First-principles data

Compound, Symmetry, System, Theory, Remark, Smallest-magnitude principal value of the ¹⁷O hyperfine tensor [MHz], ¹⁷O HFC principal value Aii (second largest in magnitude) [MHz], Oxygen-17 hyperfine interaction tensor eigenvalue farthest from zero [MHz], A_iso^core(¹⁷O) [MHz]
monoclinic ZrO2, No. 14, "Zr-site Bi, charge 0, spin 1/2, about C1 symmetry, nucleus: O with 3 Zr at 2.16 to 2.24 Å and 1 Bi at 2.27 Å, 2.27 Å from the atom with the most spin", HSE06, this charge is never the stable one, -35.3, -35.5, -104, 19.1
m-HfO2, -, "Hf-site Ta adjacent to Hf-site Si, charge 0, spin 1/2, about C1 symmetry, nucleus: O with 1 Si at 1.70 Å and 2 Hf at 2.13 Å, 1.7 Å from the atom with the most spin", HSE06, -, -20.9, -21.5, -43.5, 5.35
alpha-Al2O3, -, "Al-site Mg adjacent to Al-site Hf, charge -1, spin 1/2, about C3 symmetry, nucleus: O with 2 Al at 1.82 Å, 1 Mg at 2.13 Å and 1 Hf at 2.14 Å, 2.14 Å from the atom with the most spin, mean of 3 alike", HSE06, -, -6.11, -6.49, -14.2, 1.28